When the (11-20) surface of W2Ag in P-3m1 (4.6 Å film) is calculated with DFT (r2SCAN), the D(E) averaged from about 0.2 eV below to about 0.2 eV above EF is 0.897 states/eV per atom.
When Br substituting for S (site 1 of 3) in Rb2GeS3 in C2/m (5.56% Br) is calculated with AM05, the total spin moment per cell is 1 μ_B and the largest local magnetic moment (spin contribution) is 0.270 μ_B.
We ran PET-OMAD-S+D3(BJ) (machine-learned potential) on Sb2Te3 in Pnma and found that its E_form is -0.08 eV/atom. In experiments on Sb2Te3 (rhombohedral, R-3m), the formation enthalpy is -56.5 kJ/mol (298 K).
We ran DFT (LDA) on HfTiNbVO8 in Pm (remark: doubtful: it includes the strain energy of another functional's geometry) and found that its E_form is -3.38 eV/atom.
When α-Al2O3 in R-3c is calculated with DFT (PBEsol), the E_form is -3.10 eV/atom. Measurements on it find a formation enthalpy of -1675.7 kJ/mol (α).
When a (110)-oriented surface of CuInTe2 (copper indium telluride) in I-42d (slab thickness = 4.5 Å) is calculated with PBEsol+D3, the EA is 3.73 eV.
We ran DFT (PBE) on a N(i)^{0} center in C54 TiSi2 in Fddd (-3% biaxial strain in the (010) plane, 36-atom supercell) and found that its D(E) averaged from about 0.4 eV below to about 0.4 eV above EF is 0.339 states/eV per atom.
When Lu2PBi in R-3m is calculated with DFT (PBEsol), the E_form is -1.14 eV/atom.
We ran optB86b-vdW on a (11-20)-oriented surface of intermetallic ThCu2 in P6/mmm (slab thickness = 10.8 Å) (remark: doubtful: it includes the strain energy of another functional's geometry) and found that its γ_surf is 1.71 J/m2.
We ran SevenNet-l3i5 (machine-learned potential) on Mg3ZnO4 (magnesium zinc oxide) in Cmmm and found that its E_form is -2.35 eV/atom.
We ran MACE-MPA-0+D3(BJ) (machine-learned potential) on a sheet of BiAsN2F2 in C2/c (2 layers) and found that its cleaving energy is 0.43 J/m2.
We ran DFT (LDA) on a (001)-oriented surface of orthorhombic NiGe (slab thickness = 5.7 Å) (remark: doubtful: it includes the strain energy of another functional's geometry) and found that its γ_surf is 1.84 J/m2.
We ran RPBE on a (110)-oriented surface of intermetallic RhCo4 in I4/m (slab thickness = 7.9 Å) (remark: doubtful: it includes the strain energy of another functional's geometry) and found that its γ_surf is 2.53 J/m2.
We ran DFT (PBEsol) on a (001)-oriented surface of Sn4Ge3 (tin germanide) in C2/m (slab thickness = 6.1 Å) and found that its D(E) averaged from about 0.2 eV below to about 0.2 eV above EF is 0.406 states/eV per atom.
We ran DFT (LDA) on a (11-20)-oriented surface of In2AlP2As in P3m1 (slab thickness = 4.1 Å) and found that its E_vac − E_VBM is 5.68 eV.
When cubic perovskite SrNbO3 in Pm-3m is calculated with DFT (PBE), the D(E) averaged from about 0.4 eV below to about 0.4 eV above EF is 0.251 states/eV per atom.
We ran DFT (PBEsol) on a V(Mo)^{0} center in WMoN2 (tungsten molybdenum nitride) in P3m1 (36-atom simulation cell, with respect to the elemental phases) and found that its ΔEf is 1.98 eV.
When a (100)-oriented surface of intermetallic CoCu in C2/m (slab thickness = 16.2 Å) is calculated with DFT (PBEsol), the average distance from each atom to its closest neighbor is 2.400 angstrom, the film thickness measured between the outermost atomic centers is 14.29 angstrom and the minimum nearest-neighbour distance is 2.343 angstrom.
We ran DFT (PBEsol) on a (001)-oriented surface of CrB-type BaPb in Cmcm (slab thickness = 7.2 Å) and found that its D(E) averaged from about 0.2 eV below to about 0.2 eV above EF is 0.968 states/eV per atom.
We ran r2SCAN+D3(BJ) on the (11-20) surface of In2Ga3As5 in R3m (6.2 Å film) (remark: doubtful: it includes the strain energy of another functional's geometry) and found that its γ_surf is 0.78 J/m2.
When a (010)-oriented surface of SnGe2Se3 in Cm (slab thickness = 4.0 Å) is calculated with DFT (LDA), the E_vac − E_VBM is 5.10 eV.
When BiSbSe2Te in C2/m is calculated with PBE+D3(BJ), the atomic volume is 29.0 A^3/atom.
We ran DFT (PBEsol) on the (100) surface of Mo4Re in C2/m (6.4 Å film) and found that its γ_surf is 3.50 J/m2.
When an isolated sheet of 1T-SnSe2 (2-layer stack) is calculated with r2SCAN+rVV10, the EA is 5.37 eV. Measurements on SnSe2 (P-3m1) find an electron affinity of 5.18 eV (n-type).
We ran DFT (r2SCAN) on a Ga(Al) center (next to 4 As) in Al2PAs in R3m (1 of 16 replaced) (remark: doubtful: it includes the strain energy of another functional's geometry) and found that its ΔE_sub is 0.38 eV.
When a V(Ni)^{0} center in PtNiSi (platinum nickel silicide) in I-4m2 (24-atom simulation cell, with respect to the elemental phases) is calculated with PET-OMat-S (machine-learned potential), the ΔEf is 1.11 eV.
When Al2PSb in Cm is calculated with DFT (PBE), the calculated energy gap is 0.42 eV.
We ran DFT (PBEsol) on a V(Si)^{0} center in Sr5Si2Se in P4/mmm (32-atom host supercell) and found that its D(E) averaged from about 0.4 eV below to about 0.4 eV above EF is 0.564 states/eV per atom.
When intermetallic W6Mo in C2/m is calculated with DFT (PBEsol) (remark: without LO-TO splitting), the maximum zone-center phonon frequency (no LO-TO splitting) is 241 1/cm.
When Lu2Co3Ru3B4 (lutetium cobalt ruthenium boride) in Cmmm is calculated with DFT (PBE) (remark: doubtful: it includes the strain energy of another functional's geometry), the E_form is -0.43 eV/atom.
We ran DFT (PBE) on intermetallic Cu3Sn in P6_3/mmc and found that its lattice parameter a is 5.604 angstrom, its lattice constant c is 4.314 angstrom, its theoretical density is 8.755 g/cm³, its average distance from each atom to its closest neighbor is 2.655 angstrom and its minimum nearest-neighbour distance is 2.620 angstrom. Measurements on Cu3Sn (orthorhombic Cu3Ti type, Pmmn) find a density of 8.9 g/cm³.
When a (010)-oriented surface of ScAl3N4 (scandium aluminum nitride) in Cm (slab thickness = 8.1 Å) is calculated with DFT (PBE), the average distance from each atom to its closest neighbor is 1.880 angstrom, the film thickness measured between the outermost atomic centers is 6.837 angstrom and the minimum nearest-neighbour distance is 1.803 angstrom.